Simulation summary

Crystal  Case  Theory  Remark  Result
O interstitial close to the SiO2/Si(001) interface, 1.5% biaxially strained in tension  8.3 Å into the Si from interface 1, bonded to 2 Si at charge 0  hybrid DFT (HSE06)  one site in one model  net spin moment, q = 0 0.00 Bohr magnetons; shortest bond distance from the O atom, to a neighbouring Si, charge state 0 1.612 Å; intrinsic atomic orbital (IAO) partial charge of O in charge state 0 -0.92 e
near-interface H_i at the InP(001)/pseudomorphic In0.5Ga0.5As interface  3.1 Å into the In0.5Ga0.5As from interface 1, bonded to 1 As at charge +1, bonded to 1 Ga at charge -1  hybrid DFT (HSE06)  one site in one model  net spin moment, q = +1 0.00 Bohr magnetons; shortest bond distance from the H atom, to a neighbouring As, charge state +1 1.531 Å; intrinsic atomic orbital (IAO) partial charge of H in charge state +1 -0.04 e
a Ge dangling bond (backed by three Ge) with B in place of the Ge near the interface of GeO2 on Ge(001)  0.8 Å into the Ge from interface 1  hybrid DFT (HSE06)  one site in one model  net spin moment, q = -1 1 Bohr magnetons; shortest bond distance from the B atom, to a neighbouring Ge, charge state -1 2.029 Å; intrinsic atomic orbital (IAO) partial charge of B in charge state -1 -0.63 e; highest Hirshfeld atomic spin density, on B, q = -1 0.43 Bohr magnetons
H interstitial near the a-SiO2/β-Ga2O3(-201) interface  5.2 Å into the β-Ga2O3 from interface 1, bonded to 1 O at charge +1, bonded to 1 Ga at charge -1  hybrid DFT (HSE06)  one site in one model; its depth differs with its charge  net spin moment, q = +1 0.00 Bohr magnetons; shortest bond distance from the H atom, to a neighbouring O, charge state +1 0.963 Å; intrinsic atomic orbital (IAO) partial charge of H in charge state +1 0.38 e
interstitial O near the interface of SiO2 on Si3N4  3.0 Å into the amorphous SiO2 from interface 1, bonded to 2 Si at charge 0, bonded to 2 Si at charge -2  hybrid DFT (HSE06)  one site in one model; its depth differs with its charge  net spin moment, q = -1 1 Bohr magnetons; shortest bond distance from the O atom, to a neighbouring Si, charge state -1 1.661 Å; intrinsic atomic orbital (IAO) partial charge of O in charge state -1 -0.55 e; highest Hirshfeld atomic spin density, on O, q = -1 0.82 Bohr magnetons
a Si vacancy near the interface of nitrided SiO2 on the polar faces of 4H-SiC  6.4 Å into the 4H-SiC from interface 2, the C face, (000-1), of 4H-SiC against nitrided SiO2, at a site bonded to 4 C  hybrid DFT (HSE06)  one site in one model; the defect moves or rebonds away from this site  net spin moment, q = 0 2 Bohr magnetons; R_min(C-C) across the vacancy (charge 0) 1.56 Å; highest Hirshfeld atomic spin density, on C, q = 0 0.48 Bohr magnetons
regular Hf atom (as a self-trapping site) near the interface of amorphous HfO2 on amorphous InGaZn4O7  3.4 Å into the amorphous HfO2 from interface 2, at a site bonded to 6 O  hybrid DFT (HSE06)  one site in one model  net spin moment, q = 0 0.00 Bohr magnetons
interstitial H near the interface of SiO2 on Ge(001)  0.4 Å into the amorphous SiO2 from interface 2, bonded to 1 O at charge +1, bonded to 1 O at charge -1  hybrid DFT (HSE06)  one site in one model; the H stays a proton, with its electrons on the stack's own atoms  net spin moment, q = 0 1 Bohr magnetons; shortest bond distance from the H atom, to a neighbouring O, charge state 0 0.963 Å; intrinsic atomic orbital (IAO) partial charge of H in charge state 0 0.40 e; highest Hirshfeld atomic spin density, on Ge, q = 0 0.42 Bohr magnetons
complex of one aluminum vacancy and 2 hydrogen atoms near the a-Al2O3/a-InGaZnO4 interface  1.8 Å into the amorphous Al2O3 from interface 1  hybrid DFT (HSE06)  one site in one model  net spin moment, q = 0 1 Bohr magnetons; highest Hirshfeld atomic spin density, on O, q = 0 0.61 Bohr magnetons
an O vacancy near the interface of HfO2 on Ge(001)  4.6 Å into the amorphous HfO2 from interface 1, the upper (001) face of Ge against HfO2, at a site bonded to 3 Hf  hybrid DFT (HSE06)  one site in one model  net spin moment, q = +2 0.00 Bohr magnetons; R_min(Hf-Hf) across the vacancy (charge +2) 4.08 Å
O-vacancy defect near the interface between HfO2 and GaN(0001)  0.8 Å into the amorphous HfO2 from interface 1, the Ga face, (0001), of GaN against HfO2, at a site bonded to 1 Ga + 2 Hf  hybrid DFT (HSE06)  one site in one model  net spin moment, q = 0 0.00 Bohr magnetons; closest Ga···Hf approach across the vacancy at charge state 0 3.08 Å
interstitial C atom close to the interface between Al2O3 and 4H-SiC(0001)  0.5 Å into the amorphous Al2O3 from interface 2, the C face, (000-1), of 4H-SiC against Al2O3, bonded to 1 C + 3 Si at charge +2, bonded to 2 Al + 1 C + 1 Si at charge -4  hybrid DFT (HSE06)  one site in one model; involves a charge that breaks a bond of the interface's own  net spin moment, q = -3 1 Bohr magnetons; shortest bond distance from the C atom, to a neighbouring O, charge state -3 1.424 Å; intrinsic atomic orbital (IAO) partial charge of C in charge state -3 -0.16 e; highest Hirshfeld atomic spin density, on C, q = -3 0.50 Bohr magnetons